First-principles data

| formula | space group | theory | result |
|---|---|---|---|
| Tl2Zr3Te6 | #12 | r2SCAN+rVV10 | ρ_calc 6.78 g/cm3; signed distance to the hull of all other phases (positive above) 20 meV/atom; cohesive energy of the solid 4.26 eV per atom; N(EF) 0.45 per eV per atom |
| La2NiSnO6 | P21/c | DFT-r2SCAN | ρ_calc 7.09 g/cm3; signed distance to the hull of all other phases (positive above) 6 meV/atom; cohesive energy of the solid 5.96 eV per atom |
| Cd3TeS2 | Cc | r2SCAN+rVV10 | ρ_calc 5.25 g/cm3; signed distance to the hull of all other phases (positive above) 21 meV/atom; cohesive energy of the solid 2.78 eV per atom |
| Dy2AgO4 | #64 | r2SCAN+rVV10 | ρ_calc 8.80 g/cm3; signed distance to the hull of all other phases (positive above) 11 meV/atom |